Computed values

With r2SCAN+rVV10 on r2SCAN geometries, we obtain for an added Ca atom in a-HfO₂ (charge state q = +2, electron chemical potential at midgap, average over the cells' most stable sites) (remark: not checked against measurements; a learned potential made the glass) a solution energy relative to bulk Ca of -4.22 eV and an incorporation energy relative to an isolated Ca atom of -6.45 eV.
With optB86b-vdW on r2SCAN geometries, we obtain for the Zn_N defect in ditantalum nitride (Ta₂N) (P3̄1m) (lowest-energy inequivalent site, rich limits bounded by the elemental phases or spontaneous vacancy formation, competing compounds not considered) (remark: not checked against measurements) a Zn impurity formation energy in the Ta-rich limit, referenced to bulk Zn of 3.73 eV and a Zn impurity formation energy in the N-rich limit, referenced to bulk Zn of 6.83 eV.
Calculations on the Ir_Ta defect in tantalum (Ta) (P4₂/mnm) (most stable of the symmetry-inequivalent sites) with RPBE on r2SCAN geometries (remark: not checked against measurements) yield a solution energy of Ir relative to bulk Ir of -1.89 eV.
With PBEsol on r2SCAN geometries, we obtain for the Y_Si defect in pentatitanium trisilicide (Ti₅Si₃) (P6₃/mcm) (element-rich limits at μi = μi(pure element) or where a vacancy formation energy reaches zero, other compounds neglected) (remark: not checked against measurements) an Y impurity formation energy in the Ti-rich limit, referenced to bulk Y of 3.02 eV and an Y impurity formation energy in the Si-rich limit, referenced to bulk Y of 5.25 eV.
With r²SCAN, we obtain for the V_Si–B complex in vanadium disilicide (VSi₂) (P6₂22) (vacancy creation plus B insertion beside 5 Si and 5 V, B₂H₆ dissociating to supply B and give off H₂, removed Si at the pure element's chemical potential) (remark: not checked against measurements) a dissolution energy neglecting zero-point vibrations of 1.42 eV and an E_sol (with ZPE) of 1.04 eV.
Calculations on a single Ni interstitial in amorphous sp² BN (for q = 0, averaged over cells with only the lowest-energy site of each counted) with DD-PBE0 on r2SCAN geometries (remark: not checked against measurements; the glass is a bond-switching model; the glass settled further in some cells) yield an incorporation energy relative to an isolated Ni atom of -2.48 eV.
With optB86b-vdW on r2SCAN geometries, we obtain for the Si_Al defect in Ni₂Al₃ intermetallic (P3̄m1) (most stable of the symmetry-inequivalent sites) (remark: not checked against measurements) a solution energy of Si relative to bulk Si and bulk Al of 0.11 eV.
Calculations on the Pdᵢ defect in zirconium nitride (ZrN) (Fm3̄m) with PBEsol on r2SCAN geometries (remark: not checked against measurements; it pushes an atom of N off its site) yield a solution energy of Pd relative to bulk Pd of 8.37 eV.
With r²SCAN, we obtain for the Nb_Ru defect in ruthenium aluminide (RuAl) (Pm3̄m) (remark: not checked against measurements) a solution energy of Nb relative to bulk Nb and bulk Ru of 0.57 eV.
Calculations on an extra Ta atom in amorphous W4N (relaxed from the largest voids, mean over sites) with PBEsol on r2SCAN geometries (remark: not checked against measurements; a learned potential made the glass) yield a solution energy relative to bulk Ta of 0.20 eV.
Calculations on the Y_Ti defect in titanium disilicide (TiSi₂) (Fddd) with optB86b-vdW on r2SCAN geometries (remark: not checked against measurements) yield a solution energy of Y relative to bulk Y and bulk Ti of 1.95 eV.
With HSE06 on r2SCAN geometries, we obtain for an extra Ni atom in hydrogenated amorphous silicon carbonitride (SiCN:H) with 21% H (charge +2, Fermi level at mid-gap, mean over cells' lowest sites) (remark: not checked against measurements; the glass is a bond-switching model; the guest binds to a flaw of the glass in some cells; the glass settled further in some cells) an incorporation energy relative to an isolated Ni atom of -1.74 eV.
With r²SCAN, we obtain for the Y_Nb defect in niobium nitride Nb₄N₃ (I4/mmm) (lowest-energy inequivalent site, rich limits bounded by the elemental phases or spontaneous vacancy formation, competing compounds not considered) (remark: not checked against measurements) an Y impurity formation energy in the Nb-rich limit, referenced to bulk Y of -0.60 eV and an Y impurity formation energy in the N-rich limit, referenced to bulk Y of -2.23 eV.
With PBEsol on r2SCAN geometries, we obtain for Zn on Al's site in OsAl (Pm-3m) (remark: not checked against measurements) a solution energy of Zn relative to bulk Zn and bulk Al of 1.67 eV.
With PBEsol on r2SCAN geometries, we obtain for the In_Si defect in niobium disilicide (NbSi₂) (P6₂22) (remark: not checked against measurements) a solution energy of In relative to bulk In and bulk Si of 1.92 eV.
Calculations on an extra La atom in silicon-rich hydrogenated amorphous silicon nitride (SiN:H) with 13% H (charge +3, Fermi level at mid-gap, mean over cells' lowest sites) with DD-PBE0 on r2SCAN geometries (remark: not checked against measurements; the glass is a bond-switching model) yield an incorporation energy relative to an isolated La atom of -3.27 eV.
Calculations on one Ir interstitial in carbon-doped oxide (SiCOH) with one in four bridges being CH₂ (for q = 0, averaged over cells with only the lowest-energy site of each counted) with r²SCAN (remark: not checked against measurements; the glass is a bond-switching model) yield a solution energy relative to bulk Ir of 3.63 eV and an incorporation energy relative to an isolated Ir atom of -3.47 eV.
Calculations on Cd on Ni's site in NiSi (Pnma) with optB86b-vdW on r2SCAN geometries (remark: not checked against measurements) yield a solution energy of Cd relative to bulk Cd and bulk Ni of 3.44 eV.
With r²SCAN, we obtain for the Zn_Pt defect in platinum dialuminide (PtAl₂) (Fm3̄m) (remark: not checked against measurements) a solution energy of Zn relative to bulk Zn and bulk Pt of 2.59 eV.
With r²SCAN, we obtain for an added Sb atom in a-AlN (charge state q = +2, electron chemical potential at midgap, average over the cells' most stable sites) (remark: not checked against measurements; a learned potential made the glass; the glass settled further in some cells) a solution energy relative to bulk Sb of 3.60 eV and an incorporation energy relative to an isolated Sb atom of 1.06 eV.
With PBEsol on rescaled r2SCAN geometries, we obtain for the V_Si–H complex in cobalt disilicide (CoSi₂) (Fm3̄m) (1 Si and 2 Co around the H atom, energy to form the vacancy counted, H₂ gas as the H source, removed Si placed in a pure Si reservoir) (remark: not checked against measurements) a dissolution energy neglecting zero-point vibrations of 2.44 eV and an E_sol incl. r2SCAN ZPE of 2.48 eV.
With PBEsol on r2SCAN geometries, we obtain for the Ca_W defect in tungsten disilicide (WSi₂) (I4/mmm) (remark: not checked against measurements; may not be converged with the cell's size) a solution energy of Ca relative to bulk Ca and bulk W of 3.62 eV.
Calculations on the Iᵢ defect in IrAl intermetallic (Pm3̄m) (ground-state site, I next to 2 Al and 4 Ir, Al displaced from lattice positions, reference I2(g)) with RPBE on rescaled r2SCAN geometries (remark: not checked against measurements; the real crystal is probably full of vacancies, unlike this ideal one; the small cell strains the interstitial, raising its energy) yield a dissolution energy neglecting zero-point vibrations of 12.97 eV and an E_sol incl. r2SCAN ZPE of 13.01 eV.
Calculations on the Mnᵢ defect in titanium tantalum nitride TiTaN₂ (I4₁/amd) (ordered alloy) with RPBE on r2SCAN geometries (remark: not checked against measurements) yield a solution energy of Mn relative to bulk Mn of 5.52 eV.